DFT results

Formula, System, Method, Remark, "Core-level Al 2p3/2 binding energy (from the vacuum level of the adsorbate-free surface, calibrated to one measured line) [eV]"
pristine am-Al2O3 surface, "surface Al atom (bonded to 5 O, and to F of the adsorbate; 0.9 Å below the adsorbate-free surface's top heavy atom) beside intact adsorbed WF6, adsorbate coverage of 0.90 per nm²", HSE06 ΔSCF on r²SCAN+rVV10 geometries, "its lab check passed, but had no case like this; one small patch, and a learned potential made the glass; partly dissociated, with a bond stretched by over 18%; its calibration, in a metal, may not carry over; at best metastable, as a reacted form is lower", 80.32